Mg2N4SiSn (I-42m), -1.5% uniaxial deformation along [100] by DFT (PBEsol) => elastic strain energy 0.831 meV per atom, uniaxial stress (tension positive) -1.424 GPa